Calculated properties

phonons alone in r2SCAN, at 300 K gives YZrAs2 in R-3m a mean free path of electrons at 300 K in r2SCAN of 5.8 nm.
phonons alone in r2SCAN, at 300 K gives Ru2PrSi2 in I4/mmm a mean free path of electrons at 300 K in r2SCAN of 10.4 nm.
phonons alone in r2SCAN, at 300 K gives Ga3Ta2Zr3C in P6_3/mcm a mean free path of electrons at 300 K in r2SCAN of 3.0 nm.